PBE predicts that Pd grown on Rh(100) at 330 K with a deposition rate of 0.05 ML/s has a terrace diffusion barrier E$_{d}$ of 0.725 eV and a step-descent barrier of 0.814 eV.
VASP (PBE) predicts that the Cu epilayer grown at 0.5 monolayers/s on a +2%-strained Cu(100) substrate held at 280 K has a terrace diffusion barrier E$_{d}$ of 0.575 eV, a step-descent barrier of 0.671 eV, a log₁₀ of the surface density of islands in 1/cm² of 13.41, a seed-layer fraction not covered at 1 monolayers of 26.6 % and a fraction of atoms intermixed into the seed by exchange of 0.0 %.
VASP (PBE) predicts that Pd on Pd(100) at −2% strain, at 400 K and 0.5 ML/s has a terrace diffusion barrier E$_{d}$ of 0.698 eV, a step-descent barrier of 0.877 eV, a log₁₀ of the surface density of islands in 1/cm² of 12.79, a seed-layer fraction not covered at 1 monolayers of 30.7 % and a fraction of atoms intermixed into the seed by exchange of 0.0 %.
VASP (PBE) gives Cu/Pd(100) grown at −2% strain, 550 K and 6.2 ML s⁻¹ a terrace diffusion barrier E$_{d}$ of 0.631 eV, a step-descent barrier of 0.490 eV, a log₁₀ of the surface density of islands in 1/cm² of 12.12, a seed-layer fraction not covered at 1 monolayers of 0.593 % and a fraction of atoms intermixed into the seed by exchange of 1.60 %.
VASP (PBE) predicts that Au grown on Pd(100) at 580 K with a deposition rate of 100 ML/s has a terrace diffusion barrier E$_{d}$ of 0.601 eV, a step-descent barrier of 0.497 eV, a log₁₀ of the surface density of islands in 1/cm² of 12.50, a seed-layer fraction not covered at 1 monolayers of 2.01 % and a fraction of atoms intermixed into the seed by exchange of 22.0 %.
VASP (PBE) gives the Rh(100) surface at 670 K under an incident Rh flux of 2.5 ML/s a terrace diffusion barrier E$_{d}$ of 0.800 eV, a step-descent barrier of 1.03 eV, a log₁₀ of the surface density of islands in 1/cm² of 12.35, a seed-layer fraction not covered at 1 monolayers of 26.8 % and a fraction of atoms intermixed into the seed by exchange of 0.0 %.